DFT results

According to rev-vdW-DF2, Al(C$_{2}$H$_{5}$)$_{2}$(acac) on RhAl(110) terminated by both Al and Rh (acac: acetylacetonate) has a minimum adsorbate–surface H–Rh distance of 1.96 Å, a minimum adsorbate–surface C–Rh distance of 2.18 Å, a minimum adsorbate–surface O–Al distance of 1.89 Å, a minimum adsorbate–surface C–Al distance of 2.54 Å, a max. Al-C bond length (adsorbate) of 1.97 Å and a maximum C–C bond distance in the adsorbate of 1.54 Å.